{"formula": "HfTiTe3Se", "case": "2D slab", "xc": "AM05", "remark": "doubtful: it includes the strain energy of another functional's geometry", "ΔE_mix vs. isostructural 2D HfTiSe4 and 2D HfTiTe4 [meV per atom]": 3.232}